Computed values

* interface of InGaP (In content 62.5%) with InAlP (In content 50%), (001) orientation, at the in-plane lattice constant of GaAs: HSE06 + SOC conduction band offset E$_c$(In$_{0.5}$Al$_{0.5}$P) − E$_c$(In$_{0.625}$Ga$_{0.375}$P) 0.137 eV, valence band offset E$_v$(In$_{0.625}$Ga$_{0.375}$P) − E$_v$(In$_{0.5}$Al$_{0.5}$P) 0.318 eV, theoretical energy gap of In$_{0.625}$Ga$_{0.375}$P 1.745 eV, theoretical energy gap of In$_{0.5}$Al$_{0.5}$P 2.199 eV
* interface of AlPSb (Sb content 6.25%) with GaP, (001) orientation, at the in-plane lattice constant of GaP: HSE06 + SOC conduction band offset E$_c$(GaP) − E$_c$(AlP$_{0.9375}$Sb$_{0.0625}$) 0.639 eV, valence band offset E$_v$(AlP$_{0.9375}$Sb$_{0.0625}$) − E$_v$(GaP) -0.163 eV, theoretical energy gap of AlP$_{0.9375}$Sb$_{0.0625}$ 1.742 eV, theoretical energy gap of GaP 2.218 eV
* interface of Hg$_{0.5625}$Cd$_{0.3125}$Mg$_{0.125}$Te with CdTe, (110) orientation, at the in-plane lattice constant of CdTe: HSE06 + SOC conduction band offset E$_c$(CdTe) − E$_c$(Hg$_{0.5625}$Cd$_{0.3125}$Mg$_{0.125}$Te) 0.561 eV, valence band offset E$_v$(Hg$_{0.5625}$Cd$_{0.3125}$Mg$_{0.125}$Te) − E$_v$(CdTe) 0.199 eV, theoretical energy gap of Hg$_{0.5625}$Cd$_{0.3125}$Mg$_{0.125}$Te 0.507 eV, theoretical energy gap of CdTe 1.266 eV
* interface of InAlN (In content 12.5%) with AlGaN (Al content 12.5%), (0001) orientation, at the in-plane lattice constant of GaN: HSE06 + SOC conduction band offset E$_c$(Al$_{0.125}$Ga$_{0.875}$N) − E$_c$(In$_{0.125}$Al$_{0.875}$N) -0.513 eV, theoretical energy gap of In$_{0.125}$Al$_{0.875}$N 4.338 eV, theoretical energy gap of Al$_{0.125}$Ga$_{0.875}$N 3.466 eV
* CdS0.5625Se0.4375/Hg0.6875Mg0.3125S on InP(001): HSE06 + SOC conduction band offset E$_c$(Hg$_{0.6875}$Mg$_{0.3125}$S) − E$_c$(CdS$_{0.5625}$Se$_{0.4375}$) -0.401 eV, valence band offset E$_v$(CdS$_{0.5625}$Se$_{0.4375}$) − E$_v$(Hg$_{0.6875}$Mg$_{0.3125}$S) 0.004 eV, theoretical energy gap of CdS$_{0.5625}$Se$_{0.4375}$ 1.697 eV, theoretical energy gap of Hg$_{0.6875}$Mg$_{0.3125}$S 1.300 eV
* interface of La$_{0.5}$Y$_{0.5}$Al$_{0.75}$Sc$_{0.25}$O$_3$ with Na$_{0.5}$Ag$_{0.5}$TaO$_3$, (001) orientation, at the in-plane lattice constant of Na$_{0.5}$Ag$_{0.5}$TaO$_3$: a dielectric-dependent hybrid + SOC (remark: this method failed a lab check: barrier for electrons) conduction band offset E$_c$(Na$_{0.5}$Ag$_{0.5}$TaO$_3$) − E$_c$(La$_{0.5}$Y$_{0.5}$Al$_{0.75}$Sc$_{0.25}$O$_3$) -2.685 eV
* Si0.46875Ge0.53125/Si0.625Ge0.375 on Si0.75Ge0.25(110): HSE06 + SOC conduction band offset E$_c$(Si$_{0.625}$Ge$_{0.375}$) − E$_c$(Si$_{0.46875}$Ge$_{0.53125}$) -0.052 eV, valence band offset E$_v$(Si$_{0.46875}$Ge$_{0.53125}$) − E$_v$(Si$_{0.625}$Ge$_{0.375}$) 0.165 eV, theoretical energy gap of Si$_{0.46875}$Ge$_{0.53125}$ 0.836 eV, theoretical energy gap of Si$_{0.625}$Ge$_{0.375}$ 0.949 eV
* Al0.125Ga0.875N/Al0.5625Ga0.4375N on GaN(0001): HSE06 + SOC conduction band offset E$_c$(Al$_{0.5625}$Ga$_{0.4375}$N) − E$_c$(Al$_{0.125}$Ga$_{0.875}$N) 0.508 eV, theoretical energy gap of Al$_{0.125}$Ga$_{0.875}$N 3.466 eV, theoretical energy gap of Al$_{0.5625}$Ga$_{0.4375}$N 4.217 eV
* interface of AlAsSb (Sb content 25%) with Al$_{0.0625}$Ga$_{0.9375}$As$_{0.6875}$Sb$_{0.3125}$, (110) orientation, at the in-plane lattice constant of InP: HSE06 + SOC conduction band offset E$_c$(Al$_{0.0625}$Ga$_{0.9375}$As$_{0.6875}$Sb$_{0.3125}$) − E$_c$(AlAs$_{0.75}$Sb$_{0.25}$) -0.463 eV, valence band offset E$_v$(AlAs$_{0.75}$Sb$_{0.25}$) − E$_v$(Al$_{0.0625}$Ga$_{0.9375}$As$_{0.6875}$Sb$_{0.3125}$) -0.500 eV, theoretical energy gap of AlAs$_{0.75}$Sb$_{0.25}$ 1.599 eV, theoretical energy gap of Al$_{0.0625}$Ga$_{0.9375}$As$_{0.6875}$Sb$_{0.3125}$ 0.636 eV
* interface of In$_{0.625}$Al$_{0.375}$As$_{0.8125}$Sb$_{0.1875}$ with InGaAs (In content 87.5%), (001) orientation, at the in-plane lattice constant of In$_{0.875}$Ga$_{0.125}$As: HSE06 + SOC conduction band offset E$_c$(In$_{0.875}$Ga$_{0.125}$As) − E$_c$(In$_{0.625}$Al$_{0.375}$As$_{0.8125}$Sb$_{0.1875}$) -0.503 eV, valence band offset E$_v$(In$_{0.625}$Al$_{0.375}$As$_{0.8125}$Sb$_{0.1875}$) − E$_v$(In$_{0.875}$Ga$_{0.125}$As) 0.006 eV, theoretical energy gap of In$_{0.625}$Al$_{0.375}$As$_{0.8125}$Sb$_{0.1875}$ 0.838 eV, theoretical energy gap of In$_{0.875}$Ga$_{0.125}$As 0.341 eV
* interface of In$_{0.25}$Ga$_{0.75}$As$_{0.4375}$P$_{0.5625}$ with AlGaAs (Al content 25%), (110) orientation, at the in-plane lattice constant of GaAs: HSE06 + SOC conduction band offset E$_c$(Al$_{0.25}$Ga$_{0.75}$As) − E$_c$(In$_{0.25}$Ga$_{0.75}$As$_{0.4375}$P$_{0.5625}$) 0.114 eV, valence band offset E$_v$(In$_{0.25}$Ga$_{0.75}$As$_{0.4375}$P$_{0.5625}$) − E$_v$(Al$_{0.25}$Ga$_{0.75}$As) -0.082 eV, theoretical energy gap of In$_{0.25}$Ga$_{0.75}$As$_{0.4375}$P$_{0.5625}$ 1.592 eV, theoretical energy gap of Al$_{0.25}$Ga$_{0.75}$As 1.624 eV
* interface of AgNbO$_3$ with Sr$_{0.5}$Ca$_{0.5}$HfO$_3$, (001) orientation, at the in-plane lattice constant of CaZrO$_3$: a dielectric-dependent hybrid + SOC (remark: this method failed a lab check: barrier for electrons) conduction band offset E$_c$(Sr$_{0.5}$Ca$_{0.5}$HfO$_3$) − E$_c$(AgNbO$_3$) 2.977 eV
* interface of KTaO$_3$ with SrHf$_{0.25}$Ti$_{0.75}$O$_3$, (001) orientation, at the in-plane lattice constant of KTaO$_3$: a dielectric-dependent hybrid + SOC (remark: this method failed a lab check: barrier for electrons) conduction band offset E$_c$(SrHf$_{0.25}$Ti$_{0.75}$O$_3$) − E$_c$(KTaO$_3$) 0.042 eV
* interface of MgSTe (Te content 12.5%) with Ge, (110) orientation, at the in-plane lattice constant of GaAs: HSE06 + SOC (remark: this method failed a lab check: barrier for electrons) conduction band offset E$_c$(Ge) − E$_c$(MgS$_{0.875}$Te$_{0.125}$) -0.453 eV
* interface of ZnSTe (Te content 50%) with MgSe, (001) orientation, at the in-plane lattice constant of Zn$_{0.625}$Cd$_{0.375}$Se: HSE06 + SOC conduction band offset E$_c$(MgSe) − E$_c$(ZnS$_{0.5}$Te$_{0.5}$) 0.093 eV, valence band offset E$_v$(ZnS$_{0.5}$Te$_{0.5}$) − E$_v$(MgSe) 1.321 eV, theoretical energy gap of ZnS$_{0.5}$Te$_{0.5}$ 2.123 eV, theoretical energy gap of MgSe 3.537 eV
* interface of AlAs$_{0.3125}$P$_{0.5}$Sb$_{0.1875}$ with InGaP (In content 50%), (001) orientation, at the in-plane lattice constant of GaAs: HSE06 + SOC conduction band offset E$_c$(In$_{0.5}$Ga$_{0.5}$P) − E$_c$(AlAs$_{0.3125}$P$_{0.5}$Sb$_{0.1875}$) 0.227 eV, valence band offset E$_v$(AlAs$_{0.3125}$P$_{0.5}$Sb$_{0.1875}$) − E$_v$(In$_{0.5}$Ga$_{0.5}$P) 0.106 eV, theoretical energy gap of AlAs$_{0.3125}$P$_{0.5}$Sb$_{0.1875}$ 1.608 eV, theoretical energy gap of In$_{0.5}$Ga$_{0.5}$P 1.940 eV